Relaxed structures from a DFT study of interstitial Cu at the intrinsic stacking fault on (111) in ZnS (F-43m)

They can include metastable forms and reference structures, such as a clean host or a free molecule. Learned potentials proposed many of the starting structures, and made any amorphous part.

A guest at one site (CuS96Zn96, charge +1), relaxed in r2SCAN:
193
Lattice="11.4345 -6.6017 0 0 13.2034 0 0 0 24.9151" pbc="T T T"
Zn 9.529 -3.307 0.002
Zn 3.813 -0.007 0.001
Zn 7.625 -0.006 0.001
Zn 1.906 3.296 0.001
Zn 5.718 3.295 0.002
Zn 9.528 3.293 0.001
Zn -0.001 6.597 0.001
Zn 3.812 6.597 0.001
Zn 7.621 6.595 0.001
Zn 1.906 9.896 0.002
Zn 5.719 9.895 0.001
Zn -0.001 13.197 0.001
S 9.529 -3.307 2.328
S 3.812 -0.006 2.327
S 7.623 -0.006 2.327
S 1.906 3.295 2.327
S 5.717 3.295 2.328
S 9.528 3.295 2.327
S 0 6.596 2.327
S 3.812 6.596 2.327
S 7.623 6.595 2.327
S 1.906 9.897 2.328
S 5.718 9.896 2.327
S 0 13.197 2.327
Zn 5.718 -1.106 3.103
Zn 9.529 -1.106 3.104
Zn 0 2.194 3.105
Zn 3.811 2.194 3.105
Zn 7.623 2.194 3.104
Zn 1.906 5.496 3.103
Zn 5.717 5.495 3.104
Zn 9.529 5.495 3.103
Zn 0 8.797 3.104
Zn 3.812 8.797 3.104
Zn 7.623 8.796 3.104
Zn 1.906 12.098 3.105
S 5.717 -1.106 5.435
S 9.529 -1.106 5.435
S 0.001 2.194 5.437
S 3.811 2.194 5.437
S 7.623 2.195 5.435
S 1.906 5.495 5.435
S 5.717 5.495 5.435
S 9.529 5.495 5.435
S 0 8.796 5.435
S 3.812 8.796 5.435
S 7.623 8.796 5.435
S 1.906 12.098 5.437
Zn 7.623 -2.207 6.205
Zn 1.906 1.094 6.209
Zn 5.718 1.094 6.206
Zn 9.529 1.094 6.206
Zn 0 4.396 6.206
Zn 3.812 4.396 6.206
Zn 7.623 4.395 6.205
Zn 1.906 7.696 6.205
Zn 5.717 7.696 6.206
Zn 9.528 7.696 6.206
Zn 0 10.997 6.206
Zn 3.812 10.997 6.206
S 7.623 -2.206 8.542
S 5.719 1.095 8.543
S 9.529 1.094 8.542
S -0.001 4.396 8.543
S 3.813 4.396 8.543
S 7.624 4.395 8.542
S 1.906 7.695 8.542
S 5.717 7.696 8.542
S 9.527 7.696 8.543
S 0 10.995 8.543
S 3.812 10.995 8.543
S 1.906 1.094 8.55
Zn 9.527 -3.306 9.312
Zn 3.816 -0.009 9.309
Zn 7.625 -0.007 9.314
Zn 1.906 3.3 9.309
Zn 5.719 3.296 9.312
Zn 9.527 3.294 9.314
Zn 0 6.598 9.314
Zn 3.812 6.598 9.314
Zn 7.621 6.595 9.314
Zn 11.43 6.593 9.309
Zn 1.906 9.895 9.312
Zn 5.719 9.895 9.314
S 9.526 -3.305 11.658
S 3.822 -0.012 11.663
S 7.625 -0.007 11.659
S 1.906 3.306 11.663
S 5.72 3.297 11.658
S 9.527 3.293 11.659
S 0 6.598 11.659
S 3.812 6.598 11.659
S 7.621 6.595 11.659
S 11.424 6.59 11.663
S 1.906 9.893 11.658
S 5.719 9.895 11.659
Zn 1.906 1.094 12.337
Zn 7.621 -2.205 12.434
Zn 11.424 -2.2 12.427
Zn 5.728 1.1 12.427
Zn 9.529 1.094 12.434
Zn 3.822 4.401 12.427
Zn 7.625 4.396 12.434
Zn 1.906 7.693 12.434
Zn 5.717 7.696 12.434
Zn 9.518 7.702 12.427
Zn 0 10.985 12.427
Zn 3.812 10.985 12.427
S 7.621 -2.206 14.78
S 11.418 -2.197 14.776
S 1.906 1.094 14.762
S 5.734 1.103 14.776
S 9.529 1.094 14.78
S 3.828 4.405 14.776
S 7.625 4.396 14.78
S 1.906 7.694 14.78
S 5.717 7.696 14.78
S 9.512 7.705 14.776
S 0 10.978 14.776
S 3.812 10.978 14.776
Zn 3.876 -0.044 15.508
Zn 1.906 3.37 15.508
Zn 11.37 6.558 15.508
Zn 9.521 -3.302 15.559
Zn 7.633 -0.011 15.556
Zn 5.725 3.299 15.559
Zn 9.52 3.288 15.556
Zn -0.001 6.607 15.556
Zn 3.813 6.607 15.556
Zn 7.613 6.591 15.556
Zn 1.906 9.887 15.559
Zn 5.727 9.89 15.556
Cu 1.906 1.094 17.117
S 9.512 -3.297 17.894
S 3.83 -0.017 17.906
S 7.627 0 17.894
S 11.428 -0.006 17.894
S 1.906 3.316 17.906
S 5.734 3.305 17.894
S 9.532 3.289 17.894
S 3.819 6.596 17.894
S 7.619 6.602 17.894
S 11.416 6.585 17.906
S 1.906 9.877 17.894
S 5.714 9.89 17.894
Zn 11.371 -4.37 18.737
Zn 5.793 -1.15 18.718
Zn 9.527 -1.1 18.693
Zn 3.875 2.231 18.737
Zn 7.63 2.192 18.693
Zn 11.43 2.19 18.693
Zn 5.719 5.502 18.693
Zn 9.453 5.452 18.718
Zn 1.906 5.583 18.718
Zn 3.817 8.792 18.693
Zn 7.616 8.794 18.693
Zn 1.906 12.023 18.737
S 11.433 -4.406 21.035
S 5.716 -1.105 21.026
S 9.526 -1.105 21.017
S 3.813 2.196 21.035
S 7.625 2.196 21.017
S 1.906 5.493 21.026
S 5.72 5.497 21.017
S 9.531 5.496 21.026
S 0 8.793 21.017
S 3.811 8.793 21.017
S 7.621 8.798 21.017
S 1.906 12.095 21.035
Zn 7.626 -2.208 21.812
Zn 11.427 -2.198 21.814
Zn 1.906 1.094 21.815
Zn 5.729 1.096 21.814
Zn 9.529 1.094 21.807
Zn 3.819 4.404 21.814
Zn 7.62 4.393 21.812
Zn 11.431 4.384 21.814
Zn 1.906 7.7 21.812
Zn 5.717 7.696 21.807
Zn 9.518 7.698 21.814
Zn 3.815 10.986 21.814
S 7.623 -2.207 24.133
S 1.906 1.094 24.134
S 5.718 1.094 24.134
S 9.529 1.094 24.131
S 0 4.396 24.134
S 3.812 4.396 24.134
S 7.623 4.395 24.133
S 1.906 7.696 24.133
S 5.717 7.696 24.131
S 9.528 7.696 24.134
S -0.001 10.996 24.134
S 3.812 10.996 24.134

A guest at one site (CuS96Zn96, charge +1), relaxed in r2SCAN:
193
Lattice="11.4345 -6.6017 0 0 13.2034 0 0 0 24.9151" pbc="T T T"
S 5.716 -3.296 2.327
S 9.528 -3.297 2.324
S 0 0.004 2.325
S 3.811 0.005 2.327
S 7.621 0.004 2.325
S 11.433 0.003 2.322
S 1.905 3.306 2.326
S 5.716 3.306 2.326
S 9.528 3.304 2.324
S 3.811 6.608 2.327
S 7.623 6.605 2.322
S 1.905 9.907 2.327
Zn 7.622 -4.398 3.091
Zn 11.433 -4.396 3.091
Zn 1.905 -1.096 3.096
Zn 5.716 -1.096 3.095
Zn 9.528 -1.096 3.092
Zn 3.811 2.206 3.094
Zn 7.623 2.206 3.091
Zn 1.904 5.507 3.094
Zn 5.717 5.507 3.094
Zn 9.529 5.505 3.092
Zn 0 8.805 3.091
Zn 3.811 8.808 3.097
S 7.619 -4.398 5.428
S 11.429 -4.392 5.428
S 1.906 -1.095 5.434
S 5.716 -1.095 5.434
S 9.525 -1.094 5.429
S 3.811 2.206 5.433
S 7.627 2.21 5.428
S 1.904 5.508 5.431
S 5.718 5.508 5.431
S 9.531 5.507 5.429
S 0.002 8.806 5.428
S 3.811 8.808 5.435
Zn 9.524 -5.496 6.192
Zn 3.811 -2.198 6.197
Zn 7.622 -2.2 6.193
Zn 11.431 -2.191 6.193
Zn 1.898 1.11 6.183
Zn 5.724 1.11 6.183
Zn 9.532 1.106 6.192
Zn 3.811 4.41 6.191
Zn 7.626 4.41 6.193
Zn 1.906 7.707 6.201
Zn 5.716 7.707 6.201
Zn -0.001 11.004 6.193
S 9.521 -5.494 8.532
S 3.811 -2.193 8.545
S 7.622 -2.205 8.535
S 11.426 -2.188 8.534
S 1.885 1.118 8.533
S 5.737 1.118 8.533
S 9.535 1.108 8.532
S 3.811 4.411 8.534
S 7.631 4.414 8.534
S 1.908 7.709 8.542
S 5.713 7.709 8.542
S 0 10.998 8.535
Zn 3.811 0.029 9.197
Zn 5.718 -3.298 9.318
Zn 9.53 -3.298 9.312
Zn 7.641 -0.008 9.282
Zn 1.899 3.326 9.29
Zn 5.723 3.326 9.29
Zn 9.526 3.304 9.312
Zn 0.003 6.611 9.312
Zn 3.811 6.61 9.316
Zn 7.618 6.611 9.312
Zn 11.415 6.594 9.282
Zn 1.903 9.906 9.318
S 3.811 -0.024 11.602
S 7.686 -0.042 11.637
S 1.893 3.328 11.642
S 5.729 3.328 11.642
S 11.37 6.56 11.637
S 9.535 -3.308 11.658
S 9.522 3.293 11.658
S 0.011 6.605 11.657
S 3.811 6.594 11.661
S 7.611 6.605 11.657
S 1.907 9.894 11.665
S 5.714 9.894 11.665
Zn 1.736 1.139 12.32
Zn 5.885 1.139 12.32
Zn 3.811 10.974 12.445
Zn 7.624 -2.238 12.451
Zn 11.418 -2.184 12.452
Zn 9.56 1.104 12.451
Zn 3.811 4.404 12.452
Zn 7.638 4.418 12.452
Zn 11.432 4.364 12.451
Zn 1.913 7.693 12.451
Zn 5.709 7.693 12.451
Zn 9.496 7.706 12.451
Cu 3.811 0.902 13.64
S 7.62 -2.228 14.784
S 11.429 -2.199 14.788
S 1.888 1.121 14.813
S 5.734 1.121 14.813
S 9.523 1.095 14.785
S 3.811 4.398 14.787
S 7.627 4.403 14.788
S 1.904 7.689 14.788
S 5.717 7.689 14.788
S 9.533 7.697 14.785
S 0.001 10.976 14.784
S 3.811 10.977 14.805
Zn 9.537 -3.311 15.583
Zn 7.669 -0.057 15.581
Zn 11.432 -0.001 15.58
Zn 1.899 3.343 15.602
Zn 5.723 3.342 15.602
Zn 9.519 3.291 15.583
Zn 11.388 6.545 15.581
Zn 3.811 6.603 15.582
Zn 7.624 6.601 15.58
Zn 1.894 9.872 15.592
Zn 5.727 9.872 15.592
Zn 3.811 -0.146 15.817
S 9.528 -3.301 17.906
S 0.003 0 17.901
S 7.619 0 17.901
S 11.431 0.001 17.905
S 1.902 3.309 17.918
S 5.719 3.309 17.918
S 9.528 3.301 17.906
S 3.811 6.602 17.907
S 7.625 6.603 17.905
S 1.904 9.899 17.914
S 5.718 9.899 17.914
S 3.811 0 18.042
Zn 11.43 -4.399 18.695
Zn 5.753 -1.125 18.735
Zn 9.531 -1.101 18.693
Zn 3.811 2.249 18.725
Zn 7.626 2.202 18.695
Zn 11.429 2.197 18.698
Zn 1.903 5.514 18.701
Zn 5.719 5.514 18.701
Zn 9.525 5.501 18.693
Zn 3.811 8.798 18.701
Zn 7.627 8.798 18.698
Zn 1.868 12.078 18.735
S 7.624 -4.401 21.022
S 5.725 -1.103 21.048
S 9.528 -1.1 21.018
S -0.001 2.2 21.019
S 3.811 2.21 21.042
S 7.622 2.2 21.019
S 11.432 2.201 21.022
S 1.905 5.506 21.024
S 5.717 5.506 21.024
S 9.528 5.501 21.018
S 3.811 8.804 21.024
S 1.897 12.101 21.048
Zn 9.529 -5.503 21.802
Zn 7.633 -2.206 21.815
Zn 1.901 1.105 21.811
Zn 5.72 1.105 21.811
Zn 9.527 1.099 21.802
Zn 0 4.402 21.8
Zn 3.811 4.414 21.813
Zn 7.622 4.402 21.8
Zn 11.423 4.396 21.815
Zn 1.903 7.706 21.806
Zn 5.718 7.706 21.806
Zn 3.811 11 21.812
S 9.529 -5.5 24.13
S 3.811 -2.198 24.138
S 7.625 -2.2 24.139
S 1.905 1.104 24.137
S 5.717 1.104 24.137
S 9.527 1.102 24.13
S 0 4.403 24.128
S 3.811 4.408 24.138
S 7.622 4.403 24.128
S 11.431 4.402 24.139
S 1.904 7.706 24.133
S 5.717 7.706 24.133
Zn 11.433 -6.599 24.909
Zn 5.717 -3.298 24.91
Zn 9.532 -3.301 24.908
Zn 3.811 0.004 24.91
Zn 7.623 0.002 24.909
Zn 11.433 0.002 24.905
Zn 1.905 3.306 24.909
Zn 5.717 3.306 24.909
Zn 9.525 3.301 24.908
Zn 3.811 6.609 24.91
Zn 7.623 6.604 24.905
Zn 1.904 9.905 24.91

A guest at one site (CuS96Zn96, charge +1), relaxed in r2SCAN:
193
Lattice="11.4345 -6.6017 0 0 13.2034 0 0 0 24.9151" pbc="T T T"
S 5.716 -3.301 2.324
S 9.528 -3.301 2.324
S 0 0 2.323
S 3.811 0 2.325
S 7.621 0 2.323
S 1.905 3.301 2.325
S 5.716 3.301 2.325
S 9.528 3.301 2.324
S -0.001 6.602 2.324
S 3.811 6.6 2.323
S 7.623 6.601 2.324
S 1.905 9.902 2.324
Zn 7.622 -4.401 3.09
Zn 1.905 -1.101 3.09
Zn 5.717 -1.101 3.09
Zn 9.527 -1.1 3.089
Zn -0.001 2.201 3.09
Zn 3.811 2.2 3.091
Zn 7.623 2.201 3.09
Zn 1.905 5.502 3.09
Zn 5.717 5.502 3.09
Zn 9.529 5.502 3.089
Zn -0.001 8.802 3.09
Zn 3.811 8.801 3.089
S 7.622 -4.401 5.43
S 11.433 -4.401 5.432
S 5.716 -1.101 5.432
S 9.524 -1.098 5.429
S 3.811 2.2 5.433
S 7.623 2.201 5.432
S 1.904 5.502 5.432
S 5.718 5.502 5.432
S 9.532 5.504 5.429
S -0.001 8.802 5.43
S 3.811 8.798 5.429
S 1.905 12.102 5.432
Zn 9.526 -5.5 6.194
Zn 7.622 -2.203 6.195
Zn 11.429 -2.198 6.185
Zn 1.904 1.099 6.188
Zn 5.718 1.099 6.188
Zn 9.53 1.101 6.195
Zn 3.811 4.403 6.188
Zn 7.627 4.404 6.186
Zn 1.903 7.703 6.195
Zn 5.719 7.703 6.195
Zn 0 11.001 6.195
Zn 3.811 10.997 6.185
S 9.527 -5.499 8.539
S 7.621 -2.203 8.539
S 11.419 -2.192 8.532
S 1.904 1.1 8.539
S 5.718 1.1 8.539
S 9.53 1.103 8.539
S 3.811 4.402 8.539
S 7.637 4.409 8.532
S 1.902 7.702 8.539
S 5.72 7.702 8.539
S 0.001 11 8.539
S 3.811 10.986 8.532
Zn 9.524 -3.302 9.312
Zn 3.811 -0.026 9.267
Zn 7.628 -0.003 9.295
Zn 11.433 0.004 9.312
Zn 1.882 3.314 9.267
Zn 5.739 3.314 9.267
Zn 9.532 3.3 9.312
Zn 3.811 6.608 9.294
Zn 7.624 6.606 9.312
Zn 11.429 6.598 9.294
Zn 1.902 9.899 9.312
Zn 5.72 9.899 9.312
S 3.811 -0.047 11.646
S 7.671 -0.028 11.646
Cu 3.811 2.2 11.607
S 1.864 3.324 11.646
S 5.757 3.324 11.646
S 11.386 6.574 11.646
S 3.811 6.657 11.646
S 5.724 -3.295 11.661
S 9.53 -3.311 11.661
S 9.526 3.291 11.661
S 0.009 6.605 11.661
S 7.613 6.605 11.661
S 1.897 9.909 11.661
Zn 7.63 -2.219 12.468
Zn 11.349 -2.152 12.508
Zn 1.769 1.022 12.522
Zn 5.853 1.022 12.522
Zn 9.548 1.103 12.468
Zn 11.426 4.383 12.468
Zn 7.707 4.45 12.508
Zn 3.811 4.558 12.522
Zn 1.893 7.718 12.468
Zn 5.729 7.718 12.468
Zn 9.508 7.704 12.468
Zn 3.811 10.905 12.508
S 7.623 -2.202 14.796
S 11.429 -2.198 14.812
S 1.896 1.095 14.815
S 5.726 1.095 14.815
S 9.529 1.1 14.796
S 3.811 4.412 14.815
S 7.627 4.404 14.812
S 11.433 4.4 14.796
S 1.905 7.703 14.796
S 5.717 7.703 14.796
S 9.527 7.702 14.796
S 3.811 10.997 14.812
Zn 5.726 -3.305 15.596
Zn 9.52 -3.307 15.596
Zn 3.811 -0.007 15.592
Zn 7.64 -0.01 15.604
Zn 1.899 3.304 15.592
Zn 5.723 3.304 15.592
Zn 9.536 3.295 15.596
Zn 0 6.611 15.596
Zn 3.811 6.622 15.604
Zn 7.621 6.611 15.596
Zn 11.416 6.591 15.604
Zn 1.896 9.898 15.596
S 5.717 -3.301 17.915
S 9.527 -3.302 17.915
S 3.811 0 17.91
S 7.625 -0.001 17.919
S 1.905 3.301 17.91
S 5.717 3.301 17.91
S 9.529 3.3 17.915
S -0.001 6.603 17.915
S 3.811 6.604 17.919
S 7.622 6.603 17.915
S 11.432 6.6 17.919
S 1.904 9.902 17.915
Zn 7.622 -4.401 18.702
Zn 11.433 -4.401 18.699
Zn 5.717 -1.102 18.699
Zn 9.531 -1.102 18.702
Zn 3.811 2.2 18.696
Zn 7.624 2.201 18.699
Zn 1.904 5.502 18.699
Zn 5.717 5.502 18.699
Zn 9.525 5.5 18.702
Zn -0.001 8.802 18.702
Zn 3.811 8.805 18.702
Zn 1.905 12.102 18.699
S 7.622 -4.401 21.025
S 1.906 -1.1 21.023
S 5.716 -1.1 21.023
S 9.529 -1.101 21.025
S 0 2.201 21.023
S 3.811 2.2 21.02
S 7.622 2.201 21.023
S 1.905 5.501 21.023
S 5.717 5.501 21.023
S 9.528 5.501 21.025
S -0.001 8.802 21.025
S 3.811 8.803 21.025
Zn 9.529 -5.501 21.802
Zn 3.811 -2.2 21.803
Zn 7.622 -2.2 21.802
Zn 1.905 1.1 21.801
Zn 5.716 1.1 21.801
Zn 9.528 1.1 21.802
Zn 0 4.401 21.803
Zn 3.811 4.401 21.801
Zn 7.622 4.401 21.803
Zn 1.905 7.701 21.802
Zn 5.717 7.701 21.802
Zn 0 11.003 21.802
S 9.528 -5.501 24.132
S 3.811 -2.2 24.132
S 7.622 -2.2 24.132
S 1.906 1.101 24.131
S 5.716 1.101 24.131
S 9.528 1.1 24.132
S 0 4.401 24.132
S 3.811 4.4 24.131
S 7.622 4.401 24.132
S 1.905 7.702 24.132
S 5.717 7.702 24.132
S 0 11.003 24.132
Zn 5.717 -3.301 24.904
Zn 9.528 -3.301 24.904
Zn 0 0 24.904
Zn 3.811 0 24.905
Zn 7.622 0 24.904
Zn 1.905 3.301 24.905
Zn 5.716 3.301 24.905
Zn 9.528 3.301 24.904
Zn -0.001 6.602 24.904
Zn 3.811 6.601 24.904
Zn 7.623 6.602 24.904
Zn 1.905 9.902 24.904

A guest at one site (CuS96Zn96, charge +1), relaxed in r2SCAN:
193
Lattice="11.4345 -6.6017 0 0 13.2034 0 0 0 24.9151" pbc="T T T"
S 9.525 -3.299 2.323
S 3.811 -0.011 2.323
S 7.623 -0.001 2.324
S 11.431 0.002 2.323
S 1.896 3.306 2.323
S 5.726 3.306 2.323
S 9.531 3.303 2.323
S 3.811 6.603 2.324
S 7.626 6.603 2.323
S 11.433 6.601 2.324
S 1.905 9.899 2.323
S 5.717 9.899 2.323
Zn 3.811 2.201 2.994
Zn 7.623 -4.401 3.091
Zn 11.424 -4.404 3.084
Zn 5.724 -1.108 3.084
Zn 9.529 -1.101 3.092
Zn 7.633 2.198 3.084
Zn 1.903 5.511 3.084
Zn 5.719 5.511 3.084
Zn 9.527 5.501 3.092
Zn 0 8.802 3.091
Zn 3.811 8.803 3.092
Zn 1.898 12.096 3.084
S 7.623 -4.401 5.434
S 11.418 -4.393 5.43
S 5.718 -1.119 5.43
S 9.527 -1.099 5.435
S 3.811 2.201 5.414
S 7.639 2.209 5.43
S 1.89 5.511 5.43
S 5.732 5.511 5.43
S 9.53 5.502 5.435
S 0 8.802 5.434
S 3.811 8.8 5.435
S 1.904 12.085 5.43
Zn 7.632 -2.207 6.21
Zn 11.426 -2.196 6.212
Zn 1.841 1.063 6.161
Zn 5.781 1.063 6.161
Zn 9.539 1.095 6.21
Zn 7.63 4.406 6.212
Zn 11.425 4.394 6.21
Zn 3.811 4.476 6.161
Zn 1.904 7.713 6.21
Zn 5.718 7.713 6.21
Zn 9.518 7.697 6.21
Zn 3.811 10.994 6.212
Cu 3.811 2.201 7.765
S 9.524 -5.495 8.547
S 7.619 -2.207 8.547
S 11.417 -2.191 8.547
S 9.532 1.106 8.547
S 7.64 4.411 8.547
S 1.898 7.702 8.547
S 5.724 7.702 8.547
S 0.003 10.996 8.547
S 3.811 10.983 8.547
S 1.888 1.09 8.56
S 5.734 1.09 8.56
S 3.811 4.421 8.56
Zn 9.522 -3.303 9.352
Zn 3.811 -0.074 9.395
Zn 7.698 -0.043 9.375
Zn 11.432 0.007 9.352
Zn 1.841 3.338 9.395
Zn 5.781 3.338 9.395
Zn 9.535 3.299 9.352
Zn 7.624 6.608 9.352
Zn 11.359 6.558 9.375
Zn 3.811 6.689 9.375
Zn 1.9 9.898 9.352
Zn 5.722 9.898 9.352
S 5.717 -3.301 11.679
S 9.528 -3.301 11.679
S 3.811 -0.003 11.697
S 7.625 -0.001 11.686
S 1.903 3.302 11.697
S 5.719 3.302 11.697
S 9.529 3.301 11.679
S -0.001 6.602 11.679
S 3.811 6.604 11.686
S 7.623 6.602 11.679
S 11.432 6.6 11.686
S 1.905 9.902 11.679
Zn 9.523 -5.498 12.478
Zn 7.622 -2.207 12.478
Zn 11.423 -2.194 12.483
Zn 1.901 1.098 12.481
Zn 5.721 1.098 12.481
Zn 9.533 1.104 12.478
Zn 3.811 4.406 12.481
Zn 7.633 4.407 12.483
Zn 1.9 7.705 12.478
Zn 5.722 7.705 12.478
Zn 0 10.997 12.478
Zn 3.811 10.991 12.483
S 9.528 -5.501 14.803
S 7.622 -2.201 14.803
S 11.433 -2.2 14.806
S 1.905 1.1 14.804
S 5.717 1.1 14.804
S 9.528 1.101 14.803
S 3.811 4.402 14.804
S 7.624 4.402 14.806
S 1.905 7.702 14.803
S 5.717 7.702 14.803
S 0 11.002 14.803
S 3.811 11.001 14.806
Zn 5.718 -3.302 15.589
Zn 9.527 -3.301 15.589
Zn 3.811 -0.001 15.588
Zn 7.624 -0.001 15.588
Zn 1.904 3.301 15.588
Zn 5.718 3.301 15.588
Zn 9.529 3.3 15.589
Zn -0.001 6.603 15.589
Zn 3.811 6.603 15.588
Zn 7.623 6.603 15.589
Zn 11.433 6.601 15.588
Zn 1.904 9.902 15.589
S 5.717 -3.301 17.915
S 9.528 -3.301 17.915
S 0 0 17.914
S 3.811 0 17.914
S 7.622 0 17.914
S 1.905 3.301 17.914
S 5.717 3.301 17.914
S 9.528 3.301 17.915
S -0.001 6.602 17.915
S 3.811 6.602 17.914
S 7.623 6.602 17.915
S 1.905 9.902 17.915
Zn 7.622 -4.401 18.692
Zn 1.905 -1.1 18.69
Zn 5.717 -1.1 18.69
Zn 9.528 -1.1 18.691
Zn -0.001 2.2 18.69
Zn 3.811 2.201 18.691
Zn 7.622 2.2 18.69
Zn 1.905 5.501 18.69
Zn 5.717 5.501 18.69
Zn 9.528 5.501 18.691
Zn -0.001 8.802 18.692
Zn 3.811 8.802 18.691
S 7.622 -4.401 21.023
S 1.905 -1.1 21.022
S 5.717 -1.1 21.022
S 9.528 -1.1 21.022
S 0 2.201 21.022
S 3.811 2.201 21.023
S 7.622 2.201 21.022
S 1.905 5.501 21.022
S 5.717 5.501 21.022
S 9.529 5.502 21.022
S -0.001 8.802 21.023
S 3.811 8.802 21.022
Zn 9.529 -5.501 21.793
Zn 3.811 -2.201 21.792
Zn 7.622 -2.201 21.793
Zn 1.905 1.1 21.793
Zn 5.717 1.1 21.793
Zn 9.528 1.1 21.793
Zn -0.001 4.401 21.792
Zn 3.811 4.401 21.793
Zn 7.623 4.401 21.792
Zn 1.905 7.702 21.793
Zn 5.717 7.702 21.793
Zn 0 11.003 21.793
S 9.529 -5.501 24.13
S 7.621 -2.2 24.13
S 11.432 -2.199 24.129
S 1.905 1.1 24.132
S 5.717 1.1 24.132
S 9.527 1.101 24.13
S 3.811 4.401 24.132
S 7.625 4.402 24.129
S 1.905 7.701 24.13
S 5.717 7.701 24.13
S 0.001 11.003 24.13
S 3.811 11 24.129
Zn 9.526 -3.301 24.896
Zn 3.811 -0.005 24.89
Zn 7.623 -0.001 24.896
Zn 11.433 0.001 24.896
Zn 1.901 3.303 24.89
Zn 5.721 3.303 24.89
Zn 9.53 3.301 24.896
Zn 3.811 6.603 24.896
Zn 7.624 6.603 24.896
Zn 11.433 6.601 24.896
Zn 1.905 9.901 24.896
Zn 5.717 9.901 24.896
